First-principles data

compound	symmetry	system	theory	remark	result
oxygen vacancy near the a-Al₂O₃/a-In₃GaZn₂O₈ interface	-	1.4 Å deep in the a-In₃GaZn₂O₈ layer measured from interface 2, bonded to 1 Ga, 2 In and 1 Zn	HISS	one site in one model; a metastable level in HSE06; the glass itself may hold the carrier; not converged with the cell's size; the same calculation in HSE06 missed its lab check	transition level above valence band of amorphous In3GaZn2O8 (+1/0) 2.36 eV
gaseous OsO4	-	name: osmium tetroxide	ωB97M-V//ωB97X-D3(BJ)	not checked against measurements; unsure, as CCSD(T) disagrees	vertical electron affinity 2.12 eV; anion vertical detachment energy 2.92 eV
Ru(EtCp)(dmpd) adsorbed on Ru(0001) precovered with 1.3 (EtCp) per nm²	-	1.59 nm² cell, dmpd: 2,4-dimethylpentadienyl	rev-vdW-DF2	-	net Bader charge on the adsorbate -0.09 e; work function change on adsorption -0.59 eV; highest harmonic wavenumber of the adsorbate 3123 cm-1
α-cristobalite SiO₂(101) surface with 4.9 single silanol groups/nm²	-	reaction O-H* + GeCl4 → O-GeCl3* + HCl (first ligand exchange), simulation box cross-sectional area: 1.63 nm2	RPBE//r²SCAN+rVV10	not checked against measurements	adsorption energy before reaction (negative if bound) 0.27 eV; reaction energy (from the separated reactants to the separated products) 0.43 eV; reaction energy (from the separated reactants to the adsorbed products, before desorption) 0.43 eV; desorption energy of the gaseous product 0.00 eV
a-Ta₂O₅ (4.7 OH/nm²)	-	bis(tert-butylimido)bis(dimethylamido)molybdenum adsorbed, 1.27 nm² of surface per supercell	transition-state theory on optB88-vdW//r²SCAN+rVV10	not checked against measurements; a lower, reacted state exists; crowded by its periodic images; one patch of a glass that a learned potential made; the slab has a lower form	Arrhenius activation energy of molecular desorption (250 °C) 1.95 eV; log10 of the rate constant of molecular desorption in s⁻¹ (150 °C) -1.4; log10 of the rate constant of molecular desorption in s⁻¹ (250 °C) 3.0; log10 of the rate constant of molecular desorption in s⁻¹ (350 °C) 6.0; log10 of the rate constant of molecular desorption in s⁻¹ (450 °C) 8.2
amorphous indium gallium zinc oxide with an atomic ratio of In:Ga:Zn = 2:3:1	-	O atom (bonded to 1 In, 1 Ga and 1 Zn at 1.87 to 2.08 Å), defect-free, melt-quenched sample 2	HSE06 on r²SCAN geometries	such values missed their lab check; a learned potential made the glass	quadrupole coupling C_Q of ¹⁷O 5.39 MHz
bare W(110)	-	ordered monolayer of the phosphonic acid C11H25O4P (R-PO(OH)2 → RPO3H* + ½ H2, R = 11-hydroxyundecyl), 3.54 molecules per nm², 1 per cell	rev-vdW-DF2	not checked against measurements	reaction energy per molecule (from the uncoated surface and the gas, negative if favourable) -3.62 eV; reaction energy per area (from the uncoated surface and the gas, negative if favourable) -12.8 eV/nm²; work function of the uncoated surface 5.06 eV
bare Mo(110)	-	surface Mo atom (bonded to H and 10 Mo, and to 2 C and Ru of the adsorbate; 0.3 Å above the adsorbate-free surface's top heavy atom) beside intact adsorbed RuCpEt(CO)2, coverage 0.89 per nm²	r²SCAN ΔSCF on r²SCAN+rVV10 geometries	its lab check passed, but had no case like this	core-level Mo 3d5/2 binding energy (from the Fermi level, calibrated to one measured line) 228.13 eV; core-level Mo 3d5/2 binding-energy shift (relative to the substrate's own line) 0.24 eV; initial-state part of the Mo 3d5/2 shift (relative to the substrate's own line) 0.38 eV; final-state (screening) part of the Mo 3d5/2 shift (relative to the substrate's own line) -0.14 eV
orthorhombic TiSi₂	Fddd	randomly distributed Ti_Si substitutional defects, Si-site fraction 18%, overall site fraction 11.9/100, no phonons, direction-averaged	PBEsol + Kubo-Greenwood	not checked against measurements; a cell changed shape, which a film might not allow	residual resistivity 167 μΩ cm; residual resistivity per defect concentration 14 μΩ cm per % of sites
monoclinic InGaZnO₄	P2/m	Zn(Ga) center, Ga and Zn ordered in rows, charge +1, spin 1, about Cs symmetry, nucleus: In with 6 O at 2.15 to 2.23 Å, 4.66 Å from the atom with the most spin	HSE06	the isotropic part lacks core polarization	principal ¹¹⁵In hyperfine value (smallest in size) -20.4 MHz; principal ¹¹⁵In hyperfine value (middle in size) -21.1 MHz; principal ¹¹⁵In hyperfine value (largest in size) -21.5 MHz
clean (100)-oriented TiN surface	-	reaction MoOF4 → MoOF3* + F* at a full inhibitor layer of acetylacetone (enol) (bound by Hacac → C5H7O2* + ½ H2; 3.4 per nm²), in-plane cell area 1.78 nm², pressure of the gas 10 Pa	transition-state theory on optB88-vdW//r²SCAN+rVV10	not checked against measurements; each molecule is taken to wait as the bound ion; its electronic state is in doubt; the adsorbed precursor is ionized, so this holds only at about one per cell; the product can fall back, so it assumes a further step that takes 1 s; with estimated vibrations	log10 of the net rate per site in s⁻¹, ignoring competing reactions (250 °C) -5.6; log10 of the net rate per site in s⁻¹, ignoring competing reactions (400 °C) -5.1; log10 of the net rate per site in s⁻¹, ignoring competing reactions (550 °C) -6.6
Pca2_1 Hf₀.₅Zr₀.₅O₂ (101) slab in vacuum (8 cation layers)	-	1×2 slab, polar along c, layer-by-layer Hf/Zr ordering, each 74 Å² cell carrying 3 added F⁻ on its positive face and 3 F in place of O on its negative face	r²SCAN+rVV10	not checked against measurements; the k-mesh can miss a band edge	ionisation energy (polarization's positive face) 7.37 eV; ionisation energy (polarization's negative face) 7.05 eV; electron affinity (polarization's positive face) 3.64 eV; electron affinity (polarization's negative face) 3.32 eV; computed band gap (counting any surface states) 3.73 eV
GaN	-	Fᵢ–O(N) center, charge +1, spin 1/2, about C1 symmetry, nucleus: Ga with 4 N at 1.89 to 1.95 Å, 1.89 Å from the atom with the most spin	DD-PBE0 on HSE06 geometries	this charge is never the stable one; the isotropic part lacks core polarization	isotropic ⁶⁹Ga hyperfine coupling a -101 MHz; axial ⁶⁹Ga hyperfine coupling b (A∥ = a + 2b) 2.15 MHz
amorphous Si3N4 with 4.3 NH2 and 4.3 NH per nm²	-	reaction N-H* + AlMe3 → N-AlMe2* + CH4 (AlMe3 = trimethylaluminium), 1.16 nm² cell, gas at 10 Pa	transition-state theory on HSE06-D3(BJ)//r²SCAN+rVV10	not checked against measurements; its edge-sharing tetrahedra may be unusually reactive; one patch of a glass that a learned potential made; the slab has a lower form	Arrhenius activation energy of desorption of the gaseous product (250 °C) 0.10 eV; log10 of the rate constant of desorption of the gaseous product in s⁻¹ (250 °C) 12.6
gas-phase abstraction Si(CH3)3(N(CH3)2) + OH → Si(CH3)3(N(CH2)(CH3)) + H2O	-	-	ωB97X-D3(BJ)	-	reaction entropy at 298 K and 1 bar 15.4 J/(mol K); zero-point contribution to the reaction enthalpy -2.4 kJ/mol
atomic O adsorbed on 4H-SiC(0001), with one OH on each top Si atom	-	coverage 1.02 per nm², reacted: O2H (with OH from the surface, on Si)	r²SCAN+rVV10	not checked against measurements; an idealized termination; other products may be lower	reactive adsorption energy from the gas (negative if exothermic) -1.50 eV